DFT results

We ran HSE06 on a (110) slab of MgY<sub>2</sub>Sc (about 7 Å thick, with aluminum in place of the outermost magnesium) and found that its work function Φ is 2.94 eV.
When the (11-20) surface of MgYPt<sub>2</sub>Si<sub>2</sub> (space group P-3m1, #164) (thickness t = 8.4 Å) is calculated with r²SCAN+SOC, the work function Φ is 4.30 eV.
We ran PBEsol on the (110) surface of TiMoAl<sub>4</sub> (space group Imma, #74) (thickness t = 8.2 Å) and found that its work function Φ is 4.30 eV.
When the (100) surface of PbFCl-type CeOCl (space group P4/nmm) (6.0 Å film) is calculated with PBEsol+SOC, the work function Φ is 2.26 eV.
When the (10-10) surface of SrNiCu<sub>2</sub>Ga<sub>4</sub> (space group R-3m, #166) (thickness t = 4.7 Å) is calculated with AM05, the work function Φ is 3.45 eV.
We ran LDA on a neutral F vacancy (site 3 of 6) in a sheet of ZnBi<sub>2</sub>F<sub>12</sub> (periodic cell with 30 atoms) (remark: doubtful) and found that its work function Φ is 8.92 eV.
We ran vdW-DF-C09 on the (100) surface of Sc5SnTe5 (space group C2/m) (18.4 Å film) and found that its work function Φ is 3.68 eV.
We ran HSE06 on the (110) surface of TaMn<sub>4</sub>Al<sub>3</sub> (space group P4/mmm, #123) (thickness t = 6.3 Å) and found that its work function Φ is 4.33 eV.
We ran PBEsol on the (11-20) surface of Ta3TiC2Sn2 (space group P3m1) (4.8 Å film) and found that its work function Φ is 4.05 eV.
We ran PBEsol on the (110) surface of YZr2Zn (space group P4mm) (4.6 Å film) and found that its work function Φ is 3.63 eV.
We ran r²SCAN on the (10-10) surface of ScPtNiGa (space group P6<sub>3</sub>mc, #186) (thickness t = 7.2 Å) and found that its work function Φ is 3.97 eV.
We ran r²SCAN on the (10-11) surface of Rh4Cu (space group R-3m) (4.6 Å film) and found that its work function Φ is 4.94 eV.
When the (110) surface of MnFe<sub>3</sub>Ni<sub>2</sub> (space group P4mm, #99) (thickness t = 4.0 Å) is calculated with HSE06 (remark: doubtful), the work function Φ is 4.44 eV.
When a (001) slab of DySe (about 12 Å thick, with yttrium in place of the outermost dysprosium) is calculated with PBEsol, the work function Φ is 2.64 eV.
We ran HISS on the (110) surface of ZrAg<sub>5</sub> (space group P4/mmm, #123) (thickness t = 8.3 Å) and found that its work function Φ is 3.83 eV.
When the (100) surface of YbCu2Si2 (space group I4/mmm) (7.8 Å film) is calculated with HISS, the work function Φ is 4.23 eV.
When the (110) surface of Co<sub>3</sub>Al (space group Fm-3m, #225) (thickness t = 4.0 Å) is calculated with PBEsol, the work function Φ is 4.82 eV.
We ran HSEsol on the (11-20) surface of TiCoSi4 (space group R-3m) (9.0 Å film) and found that its work function Φ is 4.57 eV.
When a (110) slab of MgGeO<sub>3</sub> (about 8 Å thick, with selenium in place of the outermost oxygen) is calculated with PBEsol+D3 (remark: doubtful), the work function Φ is 4.83 eV.
We ran r²SCAN+SOC on the (101) surface of HfPd<sub>4</sub>Zn<sub>5</sub> (space group P4/mmm, #123) (thickness t = 9.1 Å) and found that its work function Φ is 4.32 eV.
We ran HISS on the (10-10) surface of GdPt<sub>2</sub>In (space group P6<sub>3</sub>/mmc, #194) (thickness t = 7.9 Å) and found that its work function Φ is 3.84 eV.
When the (100) surface of Sb<sub>5</sub>Se<sub>5</sub>S<sub>2</sub> (space group C2/m, #12) (thickness t = 6.6 Å) is calculated with r²SCAN, the work function Φ is 5.05 eV.
We ran HSEsol+SOC on the (10-10) surface of Ta<sub>2</sub>RuAl<sub>3</sub> (space group P6<sub>3</sub>/mmc, #194) (thickness t = 13.3 Å) and found that its work function Φ is 4.19 eV.
We ran PBEsol on the (100) surface of MnFe<sub>2</sub>Ni<sub>3</sub> (space group C2/m, #12) (thickness t = 3.7 Å) and found that its work function Φ is 4.40 eV.
When the (100) surface of VGa<sub>3</sub> (space group I4/mmm, #139) (thickness t = 3.7 Å) is calculated with r²SCAN+SOC, the work function Φ is 4.61 eV.
We ran r²SCAN on the (110) surface of PtPd<sub>5</sub>Ag<sub>4</sub> (space group P4/mmm, #123) (thickness t = 7.9 Å) and found that its work function Φ is 4.82 eV.
We ran HSE06+D3(BJ) on an ultrathin sheet of TaMoSe<sub>4</sub> (space group Pmma, #51) (N = 2 layers) and found that its work function Φ is 5.69 eV.
We ran r²SCAN+D3(BJ)-ATM on the (110) surface of Ca3LaGe2 (space group Pmc21) (12.7 Å film) and found that its work function Φ is 3.35 eV.
We ran PBEsol on the (010) surface of Ta5Mo3 (space group C2/m) (4.8 Å film) and found that its work function Φ is 3.73 eV.
We ran PBEsol+SOC on a (100) slab of MgLa<sub>2</sub>P<sub>2</sub> (slab thickness of about 12 Å, surface indexed in the ordered cell) and found that its work function Φ is 2.94 eV.
We ran PBEsol on the (11-20) surface of Co3AgCu3 (space group R3m) (6.4 Å film) and found that its work function Φ is 4.45 eV.
We ran HISS on the (010) surface of NbW2Mo (space group Immm) (6.7 Å film) and found that its work function Φ is 4.85 eV.